formula, symmetry, method, calculated band gap [eV]
rhombohedral indium aluminum oxide InAlO₃, R3̄, HSE06, 4.4
orthorhombic B2 Ga1 N3, Cmc2₁, HSE06, 5.0